Ba2SnO4 (Pbam) by HSE12 => compression modulus 104 GPa
MgHg2ZnTe4 (P-4m2) by PET-OMat-S (machine-learned potential) => compression modulus 35 GPa